DFT results

r2SCAN, from the optical spectrum run on ScZr2Se4 (Cmmm) finished: Drude plasma frequency = 4.78 eV
r2SCAN+rVV10, from the optical spectrum run on TlTe2 (I4/mmm, tetragonal) finished: Drude plasma frequency = 6.83 eV
r2SCAN, from the optical spectrum run on Sr2Re2O3N3 (R-3m, rhombohedral) finished: Drude plasma frequency = 5.40 eV
PBE, from the optical spectrum run on KHfS2 (R-3m), wavelength: 633, thickness: 10 finished: Drude plasma frequency = 3.85 eV
r2SCAN, from the optical spectrum run on Na2Sr2Hg (P4/mmm, tetragonal) finished: Drude plasma frequency = 3.34 eV
r2SCAN, from the optical spectrum run on BaGaSi (P-6m2, hexagonal) finished: Drude plasma frequency = 3.48 eV
r2SCAN, from the optical spectrum run on BaBiI (P4/nmm) finished: Drude plasma frequency = 4.75 eV
r2SCAN, from the optical spectrum run on HfTaB4 (Immm, orthorhombic) finished: Drude plasma frequency = 7.22 eV